Compound & Symmetry & System & Method & Formation enthalpy [eV/atom] \\
\hline
GeSb$_{2}$STe$_{3}$ & R3m, no. 160 & 2D sheet, number of layers: 1 & LDA & -0.10 \\